## NaRhF6 (space group R-3)
PBEsol results
remark: doubtful: two programs disagree under PBEsol
volume per atom: 15.3 Å3/atom

## TiVW6 (space group P4/mmm)
r2SCAN results
electron-phonon resistivity at 300 K: 5.4 μΩ·cm

## NbFeIr6 (space group P-6m2)
SCAN results
remark: not the ground state; doubtful: it includes the strain energy of another functional's geometry
ΔH_mix relative to NbIr3 (P63/mmc) and FeIr3 (P63/mmc): 32.53 meV/atom

## NbZn (space group P2_1/m)
PBEsol results
electron-phonon resistivity at 300 K: 30.0 μΩ·cm

## YScIn2N4 (space group R3m), -1% axial strain in the [0001] direction
PBEsol results
mean lateral strain ε_lat: 0.218 %

## Y3RuAl3Si2 (space group P-62m)
PBEsol results
electron-phonon resistivity at 300 K: 46.4 μΩ·cm

## Ag2ZnTiTe4 (space group I-4)
SevenNet-l3i5 (machine-learned potential) results
bulk modulus K: 39 GPa

## pyrite PtP2
PBEsol results
calculated band-gap energy: 1.18 eV